Simulation summary

At the r2SCAN+U+rVV10 level, PdNb2O6 (C2/c) shows a theoretical band-gap energy of 1.17 eV.